| Formula | Case | Method | Remark | Number of contacts per unit area between film Zn and electrode N atoms [per nm²] | Smallest interatomic separation between film-side Zn and electrode-side N [angstrom] | Average Zn–N contact length (Zn in the film, N in the electrode) [angstrom] |
|---|---|---|---|---|---|---|
| wurtzite-type ZnO(0001) capacitor with N-terminated TaN(111) electrodes at zero bias | 8 cation planes thick, rock-salt TaN strained to fit the film, abrupt single-domain model, at the interface that the polarization points toward | r2SCAN+rVV10 | not checked against measurements; an electrode reconstructed | 11.1 | 2.00 | 2.00 |